First-principles data

FeGeOS (space group P2₁2₁2₁) was studied in PBEsol+DMFT, where its maximum long-time d-shell magnetic moment in the paramagnetic phase equals 1.018 μ_B, its largest instantaneous d-shell magnetic moment equals 1.951 μ_B and its ratio of the quasiparticle effective mass to the band mass equals 2.267.

orthorhombic CuGeO3 (space group Pmma) was studied in PBEsol+DMFT (remark: not the ground state), where its maximum long-time d-shell magnetic moment in the paramagnetic phase equals 0.861 μ_B and its largest instantaneous d-shell magnetic moment equals 0.940 μ_B.

Within PBEsol+DMFT, VSnS₄ (space group P2₁/c) is found to have a maximum long-time d-shell magnetic moment in the paramagnetic phase of 1.390 μ_B and a largest instantaneous d-shell magnetic moment of 2.183 μ_B.

Within PBEsol+DMFT, Fe5Al3B2 (space group P4/mbm) is found to have a maximum long-time d-shell magnetic moment in the paramagnetic phase of 0.799 μ_B and a largest instantaneous d-shell magnetic moment of 1.823 μ_B.

Ti replacing Cr (Ti_Cr) (site 2 of 5) in Nb₃Cr₅N₄ (space group P4mm) (1 in 20) was studied in PBEsol+DMFT, where its maximum long-time d-shell magnetic moment in the paramagnetic phase equals 2.543 μ_B and its largest instantaneous d-shell magnetic moment equals 2.986 μ_B.

CuFeCoSnGe (space group Pmma) was studied in PBEsol+DMFT, where its maximum long-time d-shell magnetic moment in the paramagnetic phase equals 0.848 μ_B, its largest instantaneous d-shell magnetic moment equals 1.890 μ_B and its ratio of the quasiparticle effective mass to the band mass equals 1.867.

Within PBEsol+DMFT, Co replacing Ca (Co_Ca) in titanite-type CaGe₂O₅ (space group C2/c) (1 in 4) is found to have a maximum long-time d-shell magnetic moment in the paramagnetic phase of 2.963 μ_B and a largest instantaneous d-shell magnetic moment of 2.971 μ_B.

MoCo₈ (space group I4/mmm) was studied in PBEsol+DMFT, where its maximum long-time d-shell magnetic moment in the paramagnetic phase equals 0.644 μ_B and its largest instantaneous d-shell magnetic moment equals 1.795 μ_B.

Within PBEsol+DMFT, a neutral Si vacancy (10-fold site) in Mo2RuNiSi2 (space group R3m) (24-atom cell) is found to have a maximum long-time d-shell magnetic moment in the paramagnetic phase of 0.376 μ_B and a largest instantaneous d-shell magnetic moment of 1.857 μ_B.

Within PBEsol+DMFT, Cr3NbTi2N6 (space group P3m1) is found to have a maximum long-time d-shell magnetic moment in the paramagnetic phase of 2.696 μ_B and a largest instantaneous d-shell magnetic moment of 2.962 μ_B.

Within PBEsol+DMFT, LiBa₅Nb₄O₁₅ (space group R-3m) is found to have a maximum long-time d-shell magnetic moment in the paramagnetic phase of 0.215 μ_B and a largest instantaneous d-shell magnetic moment of 1.414 μ_B.

A neutral H vacancy in Ni2H (space group P-3m1) (27-atom cell) was studied in PBEsol+DMFT, where its maximum long-time d-shell magnetic moment in the paramagnetic phase equals 0.267 μ_B and its largest instantaneous d-shell magnetic moment equals 1.027 μ_B.

P replacing Se (P_Se) (3-fold site) in Ti₄MnSe₈ (space group R-3m) (1 in 16) was studied in PBEsol+DMFT, where its maximum long-time d-shell magnetic moment in the paramagnetic phase equals 4.286 μ_B and its largest instantaneous d-shell magnetic moment equals 4.351 μ_B.

Within PBEsol+DMFT, the (010) surface of VAu (space group P21/m) (5.5 Å film) is found to have a maximum long-time d-shell magnetic moment in the paramagnetic phase of 0.621 μ_B, a largest instantaneous d-shell magnetic moment of 2.041 μ_B and a ratio of the quasiparticle effective mass to the band mass of 1.427.

A film with its surfaces parallel to the (100) planes of CoSe₂ (about 9 Å thick) was studied in PBEsol+DMFT, where its maximum long-time d-shell magnetic moment in the paramagnetic phase equals 0.388 μ_B, its largest instantaneous d-shell magnetic moment equals 1.419 μ_B and its ratio of the quasiparticle effective mass to the band mass equals 1.661.

RhNi4 (space group I4/m) was studied in PBEsol+DMFT, where its maximum long-time d-shell magnetic moment in the paramagnetic phase equals 0.267 μ_B, its largest instantaneous d-shell magnetic moment equals 1.233 μ_B and its ratio of the quasiparticle effective mass to the band mass equals 1.867.